Computed values

When the point defect Co_W in barium tungstate (BaWO4) in C2/c (1 in 4) is calculated with r²SCAN, the net spin moment of the cell is 3 μB and the largest spin moment on one atom is 1.690 μB.
We ran BLYP on the point defect Nb_Ti in antiferrodistortive strontium titanate (1 in 8) (remark: doubtful) and found that its net spin moment of the cell is 0.041 μB and its largest spin moment on one atom is 0.006 μB.
We ran r²SCAN on Sr substituting for Ta in Ba2BiTaO6 in R-3 (1 in 4) and found that its net spin moment of the cell is 2.983 μB and its largest spin moment on one atom is 0.297 μB.
We ran MS-B86bl on Bi substituting for Pt in Sn3PtS3Se5 in P3m1 (1 in 4) (remark: doubtful: the moment doesn't fit the electron count, so bands are partly filled on this k-mesh) and found that its net spin moment of the cell is 0.776 μB and its largest spin moment on one atom is 0.077 μB.
We ran MS-PBEl on the point defect Bi_Cd in cadmium diarsenide (CdAs2) in I4122 (1 in 8) (remark: doubtful: the moment doesn't fit the electron count, so bands are partly filled on this k-mesh) and found that its net spin moment of the cell is 0.581 μB and its largest spin moment on one atom is 0.114 μB.
We ran PBEsol on the point defect V_In^{0} (site 1 of 3) in In5GaN6 in R3 (24-atom cell) and found that its net spin moment of the cell is 3 μB and its largest spin moment on one atom is 0.497 μB.
When the point defect C_O in zircon-type hafnium silicate (1 in 24) is calculated with PBEsol, the net spin moment of the cell is 2 μB and the largest spin moment on one atom is 0.728 μB.
We ran MS-PBEl on the point defect Ni_S^{0} in AgNiSO4F in P-1 (32-atom cell) and found that its net spin moment of the cell is 2 μB and its largest spin moment on one atom is 1.692 μB.
We ran HSEsol on the point defect C_P in Na3Sr3P2Sb in P31m (1 in 6) and found that its net spin moment of the cell is 1 μB and its largest spin moment on one atom is 0.380 μB.
When the point defect W_Y in zircon-type yttrium orthovanadate (1 in 6) is calculated with MS-PBEl (remark: doubtful), the net spin moment of the cell is 2.925 μB.
When N substituting for O (site 8 of 8) in MgSn3Zn4O8 in Pm (1 in 16) is calculated with LDA, the net spin moment of the cell is 1 μB and the largest spin moment on one atom is 0.492 μB.
When the point defect V_In^{0} in In2STe2 in Cm (35-atom cell) is calculated with DD-r²SCANH, the net spin moment of the cell is 1 μB and the largest spin moment on one atom is 0.330 μB.
We ran HLE17 on the point defect Sc_Ca (8-fold site) in Ca4NiO6 in R-3c (12.5% Sc) and found that its net spin moment of the cell is 0.999 μB and its largest spin moment on one atom is 0.798 μB.
We ran r²SCAN+D3(BJ)-ATM on the point defect As_O in ordered Mg0.25Cd0.25Zn0.5O in I-4 (1 in 16) (remark: doubtful) and found that its net spin moment of the cell is 0.333 μB and its largest spin moment on one atom is 0.112 μB.
We ran PBEsol on Sb substituting for Te in K2TeS3 in P21/c (1 in 4) and found that its net spin moment of the cell is 1.002 μB and its largest spin moment on one atom is 0.154 μB.
When the point defect F_i^{0} in MgV2ZrO6 in R3 (40-atom cell) is calculated with r²SCAN+rVV10, the net spin moment of the cell is 15 μB and the largest spin moment on one atom is 1.584 μB.